## CdSiCTe [P3m1, #156]
MACE-MPA-0 (machine-learned potential) results
Hill shear modulus: 12.41 GPa
aggregate Young's modulus Y (VRH): 34.43 GPa
elastic stiffness c11: 62.49 GPa
elastic stiffness c12: 47.45 GPa
elastic stiffness c13: 32.53 GPa
elastic stiffness c33: 113.2 GPa